r²SCAN gives Sn2Ti [Fddd] a minimum over directions of the r2SCAN phonon-limited resistivity ρ at 300 K of 56.96 micro-ohm cm, a resistivity anisotropy ρ_max/ρ_min (r2SCAN) of 2.13, a phonon contribution to the resistivity at 77 K (Ziman formula, r2SCAN meta-GGA) of 13.92 micro-ohm cm, a r2SCAN relative temperature coefficient of the electron-phonon resistivity, d(ln ρ)/dT, at 300 K of 0.351 % per K, a Drude relaxation time at 300 K (r2SCAN) of 6.0 fs and a Drude plasma frequency calculated with r2SCAN of 3.40 eV.